Computed values

CH3CHI* → CH3CH* + I* on Cu(111) / rev-vdW-DF2 / C-I separation at the saddle point for the dissociating bond: 2.49 angstrom / rigid-slab imaginary frequency at the first-order saddle point, given as a positive number: 152 cm-1 / total net Bader charge of the adsorbed species in the TS geometry: -0.27 e / zero-point energy contribution to the forward activation barrier: -0.03 eV
CH3I* ⟶ CH3* + I* at the Si-terminated (011) facet of RhSi (MnP structure type, lattice constants b < a < c) / rev-vdW-DF2 / C-I separation at the saddle point for the dissociating bond: 2.62 angstrom / rigid-slab imaginary frequency at the first-order saddle point, given as a positive number: 337 cm-1 / total net Bader charge of the adsorbed species in the TS geometry: -0.13 e / zero-point energy contribution to the forward activation barrier: -0.04 eV
CH3I(ads) → CH3(ads) + I(ads) on Si-terminated tetragonal WSi2(112) / rev-vdW-DF2 / C-I separation at the saddle point for the dissociating bond: 2.54 angstrom / rigid-slab imaginary frequency at the first-order saddle point, given as a positive number: 319 cm-1 / total net Bader charge of the adsorbed species in the TS geometry: -0.12 e / zero-point energy contribution to the forward activation barrier: -0.04 eV
CH3CH2I* → C2H5* + I* on Mo(110) / rev-vdW-DF2 / C-I separation at the saddle point for the dissociating bond: 2.69 angstrom / rigid-slab imaginary frequency at the first-order saddle point, given as a positive number: 194 cm-1 / total net Bader charge of the adsorbed species in the TS geometry: -0.35 e / zero-point energy contribution to the forward activation barrier: -0.06 eV